Calculations on ZnTe [P63mc] (-1% biaxial strain in the (0001) plane) with LDA yield a strain-induced change in total energy of 1.799 meV/atom and an avg. in-plane stress (+ = tension) of -1.044 GPa.

Calculations on W3MoSe4Te4 [Pmm2, orthorhombic] (under uniaxial strain of -1% in the [001] direction) with PBE+D3(BJ) yield a strain-induced change in total energy of 1.093 meV/atom and a uniaxial stress σ (positive in tension) of -1.537 GPa.

Calculations on Ti3Pt3GeSi2 [P-62m, hexagonal] (ε_biax = +2% in the (0001) plane, all other strains zero) with PET-OMat-S (machine-learned potential) yield a strain-induced change in total energy of 14.00 meV/atom and an avg. in-plane stress (+ = tension) of 6.809 GPa.

Calculations on cubic SrTiO3 (ε_biax = -4.5% in the (001) plane) with LAK yield a strain-induced change in total energy of 70.47 meV/atom and an avg. in-plane stress (+ = tension) of -22.56 GPa.

Calculations on ordered Mg0.75Zn0.25O [Pm-3m, cubic] (applied [001]–[110] shear of +1.2%) with rigid-ion Morse (force field) yield a strain-induced change in total energy of 0.463 meV/atom and a stress in shear of 1.313 GPa.

With PBEsol, we obtain for TiO2-II [Pbcn, orthorhombic] (under uniaxial strain of +0.5% in the [001] direction) a strain-induced change in total energy of 0.191 meV/atom and a uniaxial stress σ (positive in tension) of 1.327 GPa.

With PBEsol, we obtain for ordered Zr0.25Ti0.75O2 [P-4m2, tetragonal] (+1.5% axial strain along [110] at fixed cross-section) a strain-induced change in total energy of 2.121 meV/atom and a uniaxial stress σ (positive in tension) of 4.198 GPa.

Calculations on AgCu3Ni2Sn2 [Pmm2, orthorhombic] (under uniaxial strain of +1.5% in the [100] direction) with PET-OMat-S (machine-learned potential) yield a strain-induced change in total energy of 0.609 meV/atom and a uniaxial stress σ (positive in tension) of 0.704 GPa.